At the transition-state theory on r2SCAN+rVV10 level, a single W adatom on Cu(100) with Pt in a quarter of its top layer (remark: not checked against measurements; a lower route may have been missed; a lower site may have been missed; the adatom is metastable, as it's lower once it enters or rearranges the surface; functionals disagree on its spin; the added element's arrangement is assumed; the prefactor is assumed, and may be tenfold off) shows an exchange rate per path with a surface atom at 25 °C of 120000 s⁻¹, an exchange rate per path with a surface atom at 100 °C of 5.2e+06 s⁻¹, an exchange rate per path with a surface atom at 250 °C of 4.3e+08 s⁻¹ and an exchange rate per path with a surface atom at 400 °C of 5.3e+09 s⁻¹.
According to transition-state theory on r2SCAN+rVV10, a lone Mn ad-atom on Mo(211) (remark: this method missed its lab check on barriers; a lower route may have been missed; the slab's magnetism may be an artefact; the prefactor is assumed, and may be tenfold off) has an exchange rate per path with a surface atom at 25 °C of 1.4e-17 s⁻¹, an exchange rate per path with a surface atom at 100 °C of 1.1e-11 s⁻¹, an exchange rate per path with a surface atom at 250 °C of 5.5e-05 s⁻¹ and an exchange rate per path with a surface atom at 400 °C of 0.29 s⁻¹.
According to transition-state theory on r2SCAN+rVV10, a lone Mn ad-atom on Ag(110) (remark: this method missed its lab check on barriers; the prefactor is assumed, and may be tenfold off) has an exchange rate per path with a surface atom at 25 °C of 1.7e+09 s⁻¹, an exchange rate per path with a surface atom at 100 °C of 6.8e+09 s⁻¹, an exchange rate per path with a surface atom at 250 °C of 3.4e+10 s⁻¹ and an exchange rate per path with a surface atom at 400 °C of 8.3e+10 s⁻¹.
According to transition-state theory on r2SCAN+rVV10 with PBEsol's prefactor, a lone In ad-atom on Rh(110) (remark: this method missed its lab check on barriers; the slab's magnetism may be an artefact; the prefactor is assumed, and may be tenfold off) has an exchange rate per path with a surface atom at 25 °C of 1.3 s⁻¹, an exchange rate per path with a surface atom at 100 °C of 350 s⁻¹, an exchange rate per path with a surface atom at 250 °C of 210000 s⁻¹ and an exchange rate per path with a surface atom at 400 °C of 7.3e+06 s⁻¹.
According to transition-state theory on r2SCAN+rVV10, a single W adatom on the Ta(110) surface alloy with 25 at.% Mo in the outermost layer (remark: not checked against measurements; the added element's arrangement is assumed; the prefactor is assumed, and may be tenfold off) has an exchange rate per path with a surface atom at 25 °C of 9.4e-21 s⁻¹, an exchange rate per path with a surface atom at 100 °C of 3e-14 s⁻¹, an exchange rate per path with a surface atom at 250 °C of 8e-07 s⁻¹ and an exchange rate per path with a surface atom at 400 °C of 0.010 s⁻¹.
According to transition-state theory on r2SCAN+rVV10, a single Pt adatom on Au(100) (remark: this method missed its lab check on barriers; the prefactor is assumed, and may be tenfold off) has an exchange rate per path with a surface atom at 25 °C of 9.9e+08 s⁻¹, an exchange rate per path with a surface atom at 100 °C of 4.7e+09 s⁻¹, an exchange rate per path with a surface atom at 250 °C of 2.8e+10 s⁻¹ and an exchange rate per path with a surface atom at 400 °C of 7.7e+10 s⁻¹.
At the transition-state theory on PBEsol level, a lone Ta ad-atom on Al(100) (remark: the same calculation in r2SCAN+rVV10 missed its lab check on barriers; the adatom is metastable, as it's lower once it enters or rearranges the surface; the prefactor is assumed, and may be tenfold off) shows an exchange rate per path with a surface atom at 25 °C of 1.3e+11 s⁻¹ and an exchange rate per path with a surface atom at 100 °C of 3.6e+11 s⁻¹.
According to transition-state theory on r2SCAN+rVV10, one W atom adsorbed on two Cu monolayers grown pseudomorphically on Ru(0001) (remark: not checked against measurements; the adatom is metastable, as it's lower once it enters or rearranges the surface; it's partly embedded in the top layer; functionals disagree on its spin; the added element's arrangement is assumed; the prefactor is assumed, and may be tenfold off) has an exchange rate per path with a surface atom at 25 °C of 5.6e+09 s⁻¹, an exchange rate per path with a surface atom at 100 °C of 2.9e+10 s⁻¹, an exchange rate per path with a surface atom at 250 °C of 2e+11 s⁻¹ and an exchange rate per path with a surface atom at 400 °C of 6.3e+11 s⁻¹.
At the transition-state theory on PBEsol level, a Pt adatom on a pseudomorphic monolayer of Cu on Pt(111) (remark: not checked against measurements; the added element's arrangement is assumed; the prefactor is assumed, and may be tenfold off) shows an exchange rate per path with a surface atom at 25 °C of 7.7e+09 s⁻¹, an exchange rate per path with a surface atom at 100 °C of 3.7e+10 s⁻¹ and an exchange rate per path with a surface atom at 250 °C of 2.4e+11 s⁻¹.
At the transition-state theory on RPBE with r2SCAN+rVV10's prefactor level, a single Si adatom on Nb(100) (remark: the same calculation in r2SCAN+rVV10 missed its lab check on barriers; the prefactor is assumed, and may be tenfold off) shows an exchange rate per path with a surface atom at 25 °C of 3.1e-19 s⁻¹, an exchange rate per path with a surface atom at 100 °C of 6.3e-13 s⁻¹, an exchange rate per path with a surface atom at 250 °C of 1e-05 s⁻¹ and an exchange rate per path with a surface atom at 400 °C of 0.098 s⁻¹.
At the transition-state theory on PBEsol level, a single Mn adatom on Pd(100) (remark: the same calculation in r2SCAN+rVV10 missed its lab check on barriers; the prefactor is assumed, and may be tenfold off) shows an exchange rate per path with a surface atom at 25 °C of 0.095 s⁻¹, an exchange rate per path with a surface atom at 100 °C of 51 s⁻¹, an exchange rate per path with a surface atom at 250 °C of 67000 s⁻¹ and an exchange rate per path with a surface atom at 400 °C of 3.6e+06 s⁻¹.
According to transition-state theory on r2SCAN+rVV10 with RPBE's prefactor, a lone Co ad-atom on Ni(100) (remark: this method missed its lab check on barriers; the prefactor is assumed, and may be tenfold off) has an exchange rate per path with a surface atom at 25 °C of 1.6e-08 s⁻¹, an exchange rate per path with a surface atom at 100 °C of 0.00020 s⁻¹, an exchange rate per path with a surface atom at 250 °C of 9.9 s⁻¹ and an exchange rate per path with a surface atom at 400 °C of 4000 s⁻¹.